Computed values

Q: What does PBEsol on HSE06 geometries give for Bi on Si's site next to Pt on Si's site in diamond cubic Si (Fd-3m) (charge 0, spin 1/2, about Cs symmetry, nucleus: Bi with 3 Si at 2.62 to 2.63 Å and 1 Pt at 2.65 Å, part of the defect, 2.65 Å from the atom with the most spin) (remark: the ground state is unsure; the isotropic part lacks core polarization)?
A: The ²⁰⁹Bi isotropic hyperfine coupling constant A_iso is 3389 MHz and the b for ²⁰⁹Bi (A∥ = a + 2b) is 99.0 MHz.